DFT results

* CoSi₂(111), Si-terminated: cyclo[C(CHCH₃)CHCHCHCH]* → CH₃CHC(CH)CHCHCH*: harmonic transition-state theory on optB88-vdW//rev-vdW-DF2 (remark: the same calculation in rev-vdW-DF2 missed its lab check on barriers) log10 of the forward rate constant in s⁻¹ at 200 °C 2.4, log10 of the forward rate constant in s⁻¹ at 300 °C 4.2, log10 of the forward rate constant in s⁻¹ at 400 °C 5.4, common logarithm of the rate constant of the back reaction in s⁻¹ at 300 °C 6.4, log10 of the probability of reaction per surface impingement from the gas at 300 °C -1.0
* NH adlayer on Si-terminated Mo₅Si₃(110), 1.01 nm² cell: rev-vdW-DF2 (remark: not checked against measurements; the surface itself rearranges; at best metastable in rev-vdW-DF2) E_form per adsorbate (mean, 19.9 nm⁻², reference states NH₃(g), H₂(g)) 0.13 eV
* In-Ga-Zn oxide (amorphous, 3:1:2 metal atomic ratio), In atom (bonded to 5 O; to 6 O without the defect; 2.45 Å from the defect) at an O vacancy (charge +2; the missing O was bonded to 3 In and 1 Ga; nearest metals Ga at 2.2 Å, In at 2.3 Å, In at 2.4 Å, In at 2.5 Å and Zn at 3.2 Å): r²SCAN (remark: such values missed their lab check, which had only other elements; a learned potential made the glass) C_Q(¹¹⁵In) 162 MHz, quadrupole asymmetry parameter η 0.62
* Si(001)/SiO₂/HfO₂ stack, added As atom (bonded to 1 O at 1.83 Å and 2 Si at 2.38 to 2.39 Å; 0.5 Å into the Si from the Si/SiO2 interface at the channel's upper face) at a Si dangling bond (backed by two Si and one O) with As in place of the Si (charge 0; 0.5 Å into the Si from the Si/SiO2 interface at the channel's upper face) in a stack: PBEsol ΔSCF on HSE06 geometries (remark: atoms' shifts narrowly missed their lab check; one small model of the interface) difference of the As 3d binding energy from that of gaseous AsH3 (the solid's counted from the valence band maximum of Si, and the gas's from the vacuum level) -7.02 eV
* reaction Zn(SiH₃)₂(g) → Zn(SiH₃)(g) + SiH₃(g): B2GP-PLYP-D3(BJ)//ωB97X-D3(BJ) (remark: not checked against measurements) bond dissociation energy (BDE) at 0 K 2.78 eV
* substitutional Mg on the Ga site in freestanding GaSe monolayer: rev-vdW-DF2 (remark: a lower bound, as the guest's own compounds aren't counted; not checked against measurements) defect formation energy in the neutral charge state, Ga-rich limit, hcp Mg reference 0.14 eV, defect formation energy in the neutral charge state, Se-rich limit, hcp Mg reference -0.92 eV
* (001) slab of Hf₀.₅Zr₀.₅O₂ in the polar orthorhombic Pca2_1 phase between the VO₂ faces of shorted SrVO₃(001) electrodes, 8 cation planes thick, ordered alloy, cubic perovskite SrVO3 strained to fit the film, abrupt single-domain model, polarization counted from cubic fluorite, at the interface that the polarization points toward: r2SCAN+rVV10 (remark: not checked against measurements; the electrode is strained by up to 6.8%; an electrode reconstructed) interfacial Hf–V contact density (Hf in the film, V in the electrode) 15.1 per nm², shortest contact distance between film Hf and electrode V atoms 3.00 Å, mean interfacial bond length between film Hf and electrode V 3.30 Å, interfacial Zr–Sr contact density (Zr in the film, Sr in the electrode) 3.8 per nm², d_min(Zr_film–Sr_electrode) 4.15 Å, mean interfacial bond length between film Zr and electrode Sr 4.15 Å
* isolated Kr⁰–Ru⁰ atom pair, lowest electronic state found, classical scattering by the repulsive part of the potential, Ru striking Kr at rest, by laboratory energy: scalar-relativistic r2SCAN (remark: not checked against measurements) nuclear stopping cross-section εn at an incident energy of 221 eV 512 eV Å², nuclear stopping cross-section εn at an incident energy of 662 eV 985 eV Å², nuclear stopping cross-section εn at an incident energy of 2206 eV 1800 eV Å², nuclear stopping cross-section εn at an incident energy of 6618 eV 2810 eV Å²
* zinc blende GaN with Ca on 4.17% of the cation sites and Ta on 2.08% of the cation sites, stress-free, one quasi-random Ga45Ca2TaN48 cell: r²SCAN (remark: not checked against measurements) energy difference from the wurtzite phase, E − E_wurtzite 31.1 meV per formula unit
* clean monoclinic ZrO₂(-111) surface, surface Zr atom (bonded to 7 O, and to O of the adsorbate; 1.5 Å below the adsorbate-free surface's top heavy atom) beside reacted H2O2 (split into HO2 (on Zr) and H (on O)), coverage 0.75 per nm²: PBEsol ΔSCF on r2SCAN+rVV10 geometries (remark: its lab check passed, but had no case like this; other products may be lower; less sure for a transition metal in a compound) zirconium 3d5/2 core-electron binding energy shift (ΔCEBE) from the same level in the substrate 0.12 eV
* reaction iPr-amd* → CH3CH(CH3)NC(CH3)NC(CH3)CH3* + H* on Ni-terminated δ-Ni2Si(100) (axes b < a < c), iPr-amd: N,N'-diisopropylacetamidinate: optB88-vdW//rev-vdW-DF2 (remark: not checked against measurements) energy of reaction with all species adsorbed separately 0.34 eV
* dissociative electron attachment to gas-phase SF₆ yielding F⁻ and SF₅: CCSD(T)//ωB97X-D3(BJ) (remark: not checked against measurements) thermochemical reaction threshold ΔE(0 K) 1.14 eV
* the reaction Ta((CH3)3CN)(N(CH3)2)* → Ta((CH3)3CN)* + N(CH3)2* on Al-terminated Al3Ta(110): optB88-vdW//rev-vdW-DF2 (remark: the same calculation in rev-vdW-DF2 missed its lab check; an earlier saddle may be higher) barrier height from the adsorbed reactant to the transition state 1.10 eV
* wurtzite ZnO (P63mc), N on O's site, charge 0, spin 1/2, about Cs symmetry, nucleus: O with 4 Zn at 1.98 to 1.99 Å, 3.14 Å from the atom with the most spin: HSE (remark: its structure isn't quite that of the measured centre) PAW-sphere p spin population of the atom 0.042 electrons
* hydrogenated amorphous silicon nitride (SiN:H) with 20% H (modelled as Si44N62H26), reaction Si-N + CH3OH → Si-OCH3 + H-N of one molecule with one Si-N bond, at one 1.79 Å bond picked for a low transition state, with the attacked Si bonded to 1 H and 3 N, and the leaving N to 1 H and 2 Si at angles of 119° and 126° to the bond: r2SCAN+rVV10 (remark: not checked against measurements; the glass is a bond-switching model; includes a lasting rearrangement of the glass) energy of the pre-reaction complex relative to the gas-phase molecule and the bare glass -0.30 eV
* hexagonal La2O3 (P-3m1), Al on La's site, charge +1, spin 1/2, about Cs symmetry, nucleus: Al with 4 O at 1.80 to 1.81 Å, part of the defect, 3.39 Å from the atom with the most spin: DD-PBE0 on HSE06 geometries (remark: the isotropic part lacks core polarization) a_iso(²⁷Al) -1.64 MHz, ²⁷Al anisotropic hyperfine constant b (A∥ = a + 2b) 0.50 MHz
* dried a-SiO₂ with strained, exposed Si sites and 1.4 free OH/nm², tetrakis(dimethylamido)hafnium adsorbed on a full inhibitor layer of butanethiol (bound by BuSH → C4H9S* + H*; 0.7 per nm²), 1.45 nm² cell: transition-state theory on r2SCAN+rVV10 (remark: not checked against measurements; one patch of a glass that a learned potential made; the slab has a lower form; with estimated vibrations) kB T² d ln k_des/dT for molecular desorption at 250 °C 2.01 eV, log10 of the prefactor of molecular desorption in s⁻¹ at 250 °C 24.4, lg(k_des/s⁻¹), molecular desorption, T = 150 °C 0.5, lg(k_des/s⁻¹), molecular desorption, T = 250 °C 5.1, lg(k_des/s⁻¹), molecular desorption, T = 350 °C 8.2
* the reaction AlClI2* → AlClI* + I* on Al-terminated Al3Ti(110): rev-vdW-DF2 breaking Al-I bond distance at the TS 3.05 Å, TS imaginary mode frequency with a frozen slab (absolute value) 20 cm-1, transition-state net Bader charge of the adsorbate -1.27 e, ZPE(TS) − ZPE(reactant state) -0.01 eV
* monoclinic hafnium oxide (P2₁/c, monoclinic), C_Hf, charge -4, C relaxed off the site, like an interstitial beside a vacancy, no free-carrier scattering, averaged over directions: r2SCAN + T-matrix and Boltzmann transport (remark: this method missed its lab check on dopants that give free carriers; the defect's scattering is probably a little low; the host's anharmonic force constants fit less well than usual) lattice thermal conductivity at 300 K for a defect concentration of 1 × 10¹⁷ cm⁻³ 13.0 W/m-K, lattice thermal conductivity at 300 K for a defect concentration of 1 × 10¹⁸ cm⁻³ 12.9 W/m-K, lattice thermal conductivity (LTC) with 1 × 10^19 defects/cm^3 at T = 300 K 12.2 W/m-K, lattice heat conductivity for 1 × 10²⁰ defects per cubic centimetre at 300 K 8.47 W/m-K, κL at 300 K with 1 × 10²¹ defects/cm³ 3.65 W/m-K
* the gas-phase reaction Al(N(CH3)2)2I → AlH(N(CH3)2)I + CH3NCH2: transition-state theory on ωB97M-V//PBE0-D3(BJ) with Lindemann falloff (remark: this method missed its lab check on main-group rates) log10(k/s⁻¹) at 300 °C and 100 Pa N₂ -2.5
* clean iridium (111) surface, ordered monolayer of the thiol C18H38S (R-SH → RS* + ½ H2, R = octadecyl), 5.24 molecules per nm², 1 per cell: BEEF-vdW on rev-vdW-DF2 geometries (remark: this kind of calculation missed its lab check; such changes were mostly too negative) work-function modification Δϕ due to the coating -2.16 eV
* Ge(SiH₃)(OH)₂-SiH₃ + HO₂⁻ reaction in aqueous solution (Ge–Si bond oxidation, SiGe cluster model), 3 further explicit waters, etchant at 1 mol/L, a second alternative to the lowest path found, multistep oxidation: r2SCAN-D4/SMD//B3LYP-D4 (remark: this method missed its lab check; rough, as a constrained structure stands in for a saddle; ωB97M-V's barriers for Ge and SiGe are far above those from measured etch rates) ΔG‡ at 25 °C (maximum rise in G from the reactants or any prior minimum) 20.7 kJ/mol
* In-Ga-Zn oxide (amorphous, 10:1:1 metal atomic ratio), O atom (bonded to 4 In at 2.10 to 2.30 Å), defect-free, quenched sample 3: r2SCAN with semicore states (remark: such values missed their lab check; a learned potential made the glass) C_Q(¹⁷O) 2.55 MHz
* the gas-phase dissociative electron attachment e⁻ + TaCl2 → TaCl⁻ + Cl: B2GP-PLYP-D3(BJ)//ωB97X-D3(BJ) (remark: not checked against measurements; includes a large, rough spin-orbit shift; a ground state's spin is unsure) thermochemical reaction threshold ΔE(0 K) 3.99 eV
* a-Si₃N₄ surface at coverages of 4.3 nm⁻² for NH₂ and 4.3 nm⁻² for NH, etch step (*N)2SiF2 + HCl(g) → (*N)SiClF2 + *NH (HCl breaking the Si-N back bond; once the site has reacted with 1 HF), at the Si that starts bonded to F at 1.59, F at 1.61, N at 1.73 and N at 1.75 Å, whose 1.73 Å bond breaks, 1.16 nm² cell: HSE06-D3(BJ)//r2SCAN+rVV10 (remark: r2SCAN+rVV10 missed its lab check on barriers; its edge-sharing tetrahedra may be unusually reactive; one patch of a glass that a learned potential made; one site of one small amorphous model; the surface is metastable, as it has a lower form) energy barrier from the adsorbed reactants to the transition state 1.31 eV, E(TS) − E(separated reactants) 0.91 eV, reverse barrier height 0.30 eV, overall barrier height (largest energy of any state relative to any preceding state) 1.31 eV
* pristine Mo(110), tris(tert-butoxy)(hydroxy)silane adsorbed, 1.12 nm² cell: transition-state theory on rev-vdW-DF2//r2SCAN+rVV10 (remark: this method missed its lab check on desorption; crowded by its periodic images; the adsorbed molecule has a nearly broken bond) kB T² d ln k_des/dT for molecular desorption at 250 °C 1.63 eV, lg(k_des/s⁻¹), molecular desorption, T = 150 °C 1.0, lg(k_des/s⁻¹), molecular desorption, T = 250 °C 4.8, lg(k_des/s⁻¹), molecular desorption, T = 350 °C 7.3, lg(k_des/s⁻¹), molecular desorption, T = 450 °C 9.1
* reaction of the HF₂⁻ anion with Si(OH)₃–N(CH₃)₂ (model compound for SiCN) that cleaves the Si–N linkage in water, 3 further explicit waters, etchant at 1 mol/L, associative path: B3LYP-D4/C-PCM (remark: this method missed its lab check; ωB97M-V's Si-N barriers are far below those from measured etch rates) Gibbs free energy increase at 25 °C between the two points that define the ωB97M-V barrier 39.0 kJ/mol
* pristine W(110), reaction HCOOH → CHO2* + H* (by C-H scission), 1.13 nm² cell: rev-vdW-DF2//r2SCAN+rVV10 (remark: r2SCAN+rVV10 missed its lab check on barriers) Ea from the adsorbed state 0.50 eV, apparent barrier (transition state vs. separated reactants) -1.28 eV
* glassy InGaZnO₄, Zn atom (neighbours O at 1.94, 1.94, 1.95 and 1.98 Å; nearest metal Zn at 3.03 Å; 2.07 Å from the defect) at an O vacancy (charge +2; the missing O was bonded to 1 In, 1 Ga and 1 Zn; nearest metals In at 1.7 Å, Zn at 2.1 Å, Zn at 3.0 Å, Ga at 3.1 Å and Ga at 3.4 Å): r²SCAN (remark: not checked against measurements; a learned potential made the glass; includes a lasting rearrangement of the glass; without the cell's charged background, about 0.2 eV higher per unit of positive charge; with the core hole its sign may differ) initial-state ΔBE(Zn 1s) vs. the Zn mean in the defect-free film -0.67 eV, initial-state ΔBE(Zn 1s) vs. the same atom without the defect -0.47 eV
* the aqueous oxidation of the Si-C bond of Si(OH)3-CH3 (a cluster model of a low-k organosilicate) by H2O2 with F⁻, 3 further explicit waters, etchant at 1 mol/L, its parts already together, multistep oxidation: LC-ωPBE-D3(BJ)/SMD//B3LYP-D4 (remark: this method missed its lab check; the change with temperature is unreliable) log10(k_Eyring/s⁻¹) per bond at 80 °C with 1 mol/L pre-associated etchant -17.0
* In-Ga-Zn oxide (amorphous, 5:1:6 metal atomic ratio), O atom (bonded to 1 In and 2 Zn; 2.65 Å from the defect) at an O vacancy (charge +2; the missing O was bonded to 2 In and 2 Zn; nearest metals In at 2.2 Å, Zn at 2.2 Å, Zn at 2.2 Å, In at 2.3 Å and Zn at 3.6 Å): LAK on r2SCAN geometries (remark: such values missed their lab check; a learned potential made the glass; includes a lasting rearrangement of the glass) C_Q(¹⁷O) 4.11 MHz
* gas-phase reaction W((CH3)3CN)2(N(CH3)2)2 → W((CH3)3CN)2(N(CH3)2) + N(CH3)2: a collision-limit estimate on r2SCAN-D4//PBE0-D3(BJ) with Lindemann falloff (remark: not checked against measurements) lg(k_upper / s⁻¹) at 300 °C, 100 Pa of N₂ -10.0